First-principles data

We ran PBEsol on Hf$_2$V$_3$Pt [R$\bar{3}$m, no. 166] and found that its mean atomic volume is 15.9 Å^3/atom.